DFT results

r²SCAN+rVV10 run on Br₁₂PbSn₅ (C2/m) finished: Br 4p orbital occupancy per atom = 5.3, bromine 4p band centre (filled states only, valence band top at zero) = -2.31 eV